Q: What does HSE06 with spin–orbit coupling give for p-type carriers in BaAuSeF (Cmme)?
A: The maximum power factor per unit relaxation time (PF/τ) at 300 K is 5.8 ×10¹⁰ W/(m K² s), the maximum power factor per unit relaxation time (PF/τ) at 600 K is 11 ×10¹⁰ W/(m K² s) and the maximum power factor per unit relaxation time (PF/τ) at 900 K is 15 ×10¹⁰ W/(m K² s).

Task: estimate the HSE06 with spin–orbit coupling result for electrons as charge carriers in cadmium selenate (Pmn2_1).
Answer: maximum power factor per unit relaxation time (PF/τ) at 300 K 2.5 ×10¹⁰ W/(m K² s), maximum power factor per unit relaxation time (PF/τ) at 600 K 6.9 ×10¹⁰ W/(m K² s) and maximum power factor per unit relaxation time (PF/τ) at 900 K 12 ×10¹⁰ W/(m K² s)

Task: estimate the HSE06 result for p-type carriers in TmAgSi (P-62m).
Answer: maximum power factor per unit relaxation time (PF/τ) at 300 K 6.7 ×10¹⁰ W/(m K² s), maximum power factor per unit relaxation time (PF/τ) at 600 K 13 ×10¹⁰ W/(m K² s) and maximum power factor per unit relaxation time (PF/τ) at 900 K 18 ×10¹⁰ W/(m K² s)

Task: estimate the HSE06 with spin–orbit coupling result for p-type carriers in Ba2ZnN2 (I4/mmm).
Answer: maximum power factor per unit relaxation time (PF/τ) at 300 K 22 ×10¹⁰ W/(m K² s), maximum power factor per unit relaxation time (PF/τ) at 600 K 64 ×10¹⁰ W/(m K² s) and maximum power factor per unit relaxation time (PF/τ) at 900 K 98 ×10¹⁰ W/(m K² s)

Q: What does r²SCAN with spin–orbit coupling give for electrons as charge carriers in Ba2CaGa2P4 (C2/m) (remark: The undoped crystal's own electrons and holes change the coefficient by 10 μV/K or more up to 10¹⁸ per cm³ at 600 K and up to 10¹⁹ at 900 K, and the second set's often at heavier doping and lower temperature too. Those values hang on the gap, and on giving electrons and holes the same relaxation time. r2SCAN usually makes a gap too narrow. HSE06 gives these bands a gap of 0.86 eV)?
A: The maximum power factor per unit relaxation time (PF/τ) at 300 K is 11 ×10¹⁰ W/(m K² s), the maximum power factor per unit relaxation time (PF/τ) at 600 K is 26 ×10¹⁰ W/(m K² s) and the maximum power factor per unit relaxation time (PF/τ) at 900 K is 38 ×10¹⁰ W/(m K² s).

Q: What does r²SCAN with spin–orbit coupling give for p-type carriers in calcium peroxide (Pna2_1) (remark: The holes are so heavy that they may hop rather than move in bands, which the calculation assumes)?
A: The maximum power factor per unit relaxation time (PF/τ) at 300 K is 20 ×10¹⁰ W/(m K² s), the maximum power factor per unit relaxation time (PF/τ) at 600 K is 27 ×10¹⁰ W/(m K² s) and the maximum power factor per unit relaxation time (PF/τ) at 900 K is 29 ×10¹⁰ W/(m K² s).

Task: estimate the HSE06 with spin–orbit coupling result for p-type carriers in Ag2MgSnSe4 (I-4).
Answer: max. power factor/τ (Seebeck magnitude ≥ 100 μV/K, T = 300 K) 7.3 ×10¹⁰ W/(m K² s)

Q: What does HSE06 with spin–orbit coupling give for holes in Zn2Si2SbAs3 (C2)?
A: The maximum power factor per unit relaxation time (PF/τ) at 300 K is 7.3 ×10¹⁰ W/(m K² s), the maximum power factor per unit relaxation time (PF/τ) at 600 K is 28 ×10¹⁰ W/(m K² s) and the maximum power factor per unit relaxation time (PF/τ) at 900 K is 57 ×10¹⁰ W/(m K² s).

Q: What does HSE06 with spin–orbit coupling give for p-type carriers in indium(III) selenide (Imm2)?
A: The maximum power factor per unit relaxation time (PF/τ) at 300 K is 11 ×10¹⁰ W/(m K² s), the maximum power factor per unit relaxation time (PF/τ) at 600 K is 21 ×10¹⁰ W/(m K² s) and the maximum power factor per unit relaxation time (PF/τ) at 900 K is 28 ×10¹⁰ W/(m K² s).

Q: What does r²SCAN with spin–orbit coupling give for holes in Zr2FePdSb2 (I-42d) (remark: The undoped crystal's own electrons and holes change the coefficient by 10 μV/K or more up to 10¹⁸ per cm³ at 600 K and up to 10¹⁹ at 900 K, and the second set's often at heavier doping and lower temperature too. Those values, of which some even have their sign reversed, hang on the gap, and on giving electrons and holes the same relaxation time. HSE06 gives these bands a gap of 1.12 eV)?
A: The maximum power factor per unit relaxation time (PF/τ) at 300 K is 27 ×10¹⁰ W/(m K² s), the maximum power factor per unit relaxation time (PF/τ) at 600 K is 57 ×10¹⁰ W/(m K² s) and the maximum power factor per unit relaxation time (PF/τ) at 900 K is 71 ×10¹⁰ W/(m K² s).

Task: estimate the HSE06 with spin–orbit coupling result for p-type carriers in ZnMo2O7 (P2_1) (remark: The holes are so heavy that they may hop rather than move in bands, which the calculation assumes).
Answer: maximum power factor per unit relaxation time (PF/τ) at 300 K 7.4 ×10¹⁰ W/(m K² s), maximum power factor per unit relaxation time (PF/τ) at 600 K 6.9 ×10¹⁰ W/(m K² s) and maximum power factor per unit relaxation time (PF/τ) at 900 K 6.1 ×10¹⁰ W/(m K² s)

Q: What does r²SCAN with spin–orbit coupling give for p-type carriers in scheelite-type strontium molybdate (I4_1/a)?
A: The maximum power factor per unit relaxation time (PF/τ) at 300 K is 18 ×10¹⁰ W/(m K² s), the maximum power factor per unit relaxation time (PF/τ) at 600 K is 26 ×10¹⁰ W/(m K² s) and the maximum power factor per unit relaxation time (PF/τ) at 900 K is 26 ×10¹⁰ W/(m K² s).

Task: estimate the HSE06 with spin–orbit coupling result for electrons as charge carriers in KY2CuS4 (Cmcm).
Answer: maximum power factor per unit relaxation time (PF/τ) at 300 K 5.5 ×10¹⁰ W/(m K² s), maximum power factor per unit relaxation time (PF/τ) at 600 K 15 ×10¹⁰ W/(m K² s) and maximum power factor per unit relaxation time (PF/τ) at 900 K 25 ×10¹⁰ W/(m K² s)

Q: What does HSE06 with spin–orbit coupling give for holes in Na3BS3 (C2/c)?
A: The maximum power factor per unit relaxation time (PF/τ) at 300 K is 22 ×10¹⁰ W/(m K² s), the maximum power factor per unit relaxation time (PF/τ) at 600 K is 37 ×10¹⁰ W/(m K² s) and the maximum power factor per unit relaxation time (PF/τ) at 900 K is 39 ×10¹⁰ W/(m K² s).

Task: estimate the r²SCAN with spin–orbit coupling result for electrons as charge carriers in BiInTa2O8 (P-1).
Answer: maximum power factor per unit relaxation time (PF/τ) at 300 K 12 ×10¹⁰ W/(m K² s), maximum power factor per unit relaxation time (PF/τ) at 600 K 12 ×10¹⁰ W/(m K² s) and maximum power factor per unit relaxation time (PF/τ) at 900 K 12 ×10¹⁰ W/(m K² s)

Task: estimate the HSE06 with spin–orbit coupling result for electrons as charge carriers in CdGaAsS (R3m).
Answer: maximum power factor per unit relaxation time (PF/τ) at 300 K 1.2 ×10¹⁰ W/(m K² s), maximum power factor per unit relaxation time (PF/τ) at 600 K 3.2 ×10¹⁰ W/(m K² s) and maximum power factor per unit relaxation time (PF/τ) at 900 K 5.8 ×10¹⁰ W/(m K² s)

Q: What does r²SCAN with spin–orbit coupling give for electrons as charge carriers in La2MgO4 (Cmce)?
A: The maximum power factor per unit relaxation time (PF/τ) at 300 K is 4.8 ×10¹⁰ W/(m K² s), the maximum power factor per unit relaxation time (PF/τ) at 600 K is 13 ×10¹⁰ W/(m K² s) and the maximum power factor per unit relaxation time (PF/τ) at 900 K is 21 ×10¹⁰ W/(m K² s).

Q: What does r²SCAN with spin–orbit coupling give for holes in TlCdCl3 (Pnma)?
A: The maximum power factor per unit relaxation time (PF/τ) at 300 K is 8.2 ×10¹⁰ W/(m K² s), the maximum power factor per unit relaxation time (PF/τ) at 600 K is 16 ×10¹⁰ W/(m K² s) and the maximum power factor per unit relaxation time (PF/τ) at 900 K is 21 ×10¹⁰ W/(m K² s).

Task: estimate the HSE06 with spin–orbit coupling result for p-type carriers in Y4N2Te2Se (C2/m).
Answer: maximum power factor per unit relaxation time (PF/τ) at 300 K 11 ×10¹⁰ W/(m K² s), maximum power factor per unit relaxation time (PF/τ) at 600 K 26 ×10¹⁰ W/(m K² s) and maximum power factor per unit relaxation time (PF/τ) at 900 K 38 ×10¹⁰ W/(m K² s)

Task: estimate the HSE06 with spin–orbit coupling result for p-type carriers in Ba2InO3Cl (P4/nmm).
Answer: maximum power factor per unit relaxation time (PF/τ) at 300 K 7.7 ×10¹⁰ W/(m K² s), maximum power factor per unit relaxation time (PF/τ) at 600 K 14 ×10¹⁰ W/(m K² s) and maximum power factor per unit relaxation time (PF/τ) at 900 K 21 ×10¹⁰ W/(m K² s)

Q: What does HSE06 with spin–orbit coupling give for holes in BaZnCr2O8 (R-3)?
A: The maximum power factor per unit relaxation time (PF/τ) at 300 K is 24 ×10¹⁰ W/(m K² s), the maximum power factor per unit relaxation time (PF/τ) at 600 K is 30 ×10¹⁰ W/(m K² s) and the maximum power factor per unit relaxation time (PF/τ) at 900 K is 29 ×10¹⁰ W/(m K² s).

Q: What does HSE06 with spin–orbit coupling give for electrons as charge carriers in YPd2Sb (Fm-3m)?
A: The maximum power factor per unit relaxation time (PF/τ) at 300 K is 1.2 ×10¹⁰ W/(m K² s), the maximum power factor per unit relaxation time (PF/τ) at 600 K is 4.3 ×10¹⁰ W/(m K² s) and the maximum power factor per unit relaxation time (PF/τ) at 900 K is 8.1 ×10¹⁰ W/(m K² s).

Q: What does HSE06 with spin–orbit coupling give for electrons as charge carriers in SrCaMgAs2 (Cmc2_1)?
A: The maximum power factor per unit relaxation time (PF/τ) at 300 K is 3.6 ×10¹⁰ W/(m K² s), the maximum power factor per unit relaxation time (PF/τ) at 600 K is 12 ×10¹⁰ W/(m K² s) and the maximum power factor per unit relaxation time (PF/τ) at 900 K is 23 ×10¹⁰ W/(m K² s).

Q: What does HSE06 with spin–orbit coupling give for electrons as charge carriers in LiBaP (P6_3/mmc)?
A: The maximum power factor per unit relaxation time (PF/τ) at 300 K is 15 ×10¹⁰ W/(m K² s), the maximum power factor per unit relaxation time (PF/τ) at 600 K is 42 ×10¹⁰ W/(m K² s) and the maximum power factor per unit relaxation time (PF/τ) at 900 K is 74 ×10¹⁰ W/(m K² s).